MgHg3SeTe3 (space group R3m), (11-20) surface, 4.5 Å film by HSE → calculated band gap 2.23 eV